ferroelectric LiNbO3 [R3c], Ar at an interstitial site (Ar_i) | r2SCAN (remark: the guest may have taken a host atom's site; this charge state isn't settled) | argon Bader net charge at a total defect charge of -1: -0.05 e
YAG (Y3Al5O12), Ar at an interstitial site (Ar_i) | r2SCAN (remark: the guest may have taken a host atom's site; this charge state isn't settled) | argon Bader net charge at a total defect charge of +3: -0.06 e
ordered Ga0.125Al0.875N [Cm], Ar at an interstitial site (Ar_i), atomically ordered alloy | r2SCAN (remark: the guest may have taken a host atom's site) | argon Bader net charge at a total defect charge of +3: -0.14 e
rhombohedral YOF [R-3m], interstitial Ar | r2SCAN (remark: may be far off, from a poor partition) | argon Bader net charge at a total defect charge of 0: -0.02 e | argon Bader net charge at a total defect charge of -2: -0.04 e